W2S3Se (P-3m1), +1.2% biaxial strain in the (0001) plane by SevenNet-0+D3(BJ) (machine-learned potential) => strain-induced change in total energy 4.335 meV/atom, mean in-plane normal stress in the tension-positive convention 3.128 GPa
vacancy-ordered double perovskite Cs₂SnCl₆ (Fm-3m), -1% equibiaxial strain in (001) by CHGNet 0.3.0 (machine-learned potential) => strain-induced change in total energy 0.211 meV/atom, mean in-plane normal stress in the tension-positive convention -0.106 GPa
indium gallium nitride InGaN₂ (R3m), +0.75% equibiaxial strain in (0001) by PBEsol => strain-induced change in total energy 1.348 meV/atom, mean in-plane normal stress in the tension-positive convention 2.280 GPa
Mg6SnS4Te3 (Immm), -0.5% biaxial strain in the (001) plane by PBEsol => strain-induced change in total energy 0.451 meV/atom, mean in-plane normal stress in the tension-positive convention -0.632 GPa
rock-salt PbTe (Fm-3m), +1.5% uniaxial strain along [001], other dimensions held by PW91 => strain-induced change in total energy 2.347 meV/atom, uniaxial stress (+ tensile, − compressive) 1.457 GPa
tantalum germanide TaGe₂ (P6₂22), -1.5% equibiaxial strain in (10-10) by PET-MAD-S 1.6 (machine-learned potential) => strain-induced change in total energy 8.229 meV/atom, mean in-plane normal stress in the tension-positive convention -5.716 GPa
LiRhAl₂ intermetallic (Fm-3m), +1% equibiaxial strain in (001) by PET-OMat-S (machine-learned potential) => strain-induced change in total energy 0.786 meV/atom, mean in-plane normal stress in the tension-positive convention 0.978 GPa
MgRh6P4 (P-6m2), +2% biaxial strain in the (0001) plane, other dimensions held by PET-MAD-S 1.6 (machine-learned potential) => strain-induced change in total energy 14.58 meV/atom, mean in-plane normal stress in the tension-positive convention 8.181 GPa
In₃GaSe₂S₂ (P3m1), +3% equibiaxial strain in (0001) by PET-OMat-S+D3(BJ) (machine-learned potential) => strain-induced change in total energy 12.20 meV/atom, mean in-plane normal stress in the tension-positive convention 2.385 GPa
HfGe₄SiN₈ (C2/m), -1.5% strain applied along the [001] axis by PET-OMat-S (machine-learned potential) => strain-induced change in total energy 2.864 meV/atom, uniaxial stress (+ tensile, − compressive) -5.980 GPa
PdCo2Si6 (P-3m1), -4.5% biaxial strain in the (10-10) plane by PET-OMAD-S (machine-learned potential) => strain-induced change in total energy 37.40 meV/atom, mean in-plane normal stress in the tension-positive convention -9.628 GPa
tantalum molybdenum nitride TaMoN (P4/nmm), +0.8% strain applied along the [100] axis by PET-MAD-S 1.6 (machine-learned potential) => strain-induced change in total energy 0.768 meV/atom, uniaxial stress (+ tensile, − compressive) 2.548 GPa
CdZn₅S₅Se (P3m1), -1% equibiaxial strain in (11-20) by Stillinger-Weber (force field) => strain-induced change in total energy 1.842 meV/atom, mean in-plane normal stress in the tension-positive convention -1.428 GPa
MgCd₂ intermetallic (C2/m), +2% biaxial (001) strain at constant perpendicular cell length by MACE-MPA-0 (machine-learned potential) => strain-induced change in total energy 4.332 meV/atom, mean in-plane normal stress in the tension-positive convention 1.498 GPa
RuCoNi intermetallic (P2₁/m), +0.5% equibiaxial strain in (100) by CHGNet 0.3.0 (machine-learned potential) => strain-induced change in total energy 0.386 meV/atom, mean in-plane normal stress in the tension-positive convention 1.052 GPa
aluminum indium gallium oxide AlInGa₂O₆ (P-3m1), -0.5% equibiaxial strain in (0001) by PET-MAD-S 1.6 (machine-learned potential) => strain-induced change in total energy 0.746 meV/atom, mean in-plane normal stress in the tension-positive convention -2.288 GPa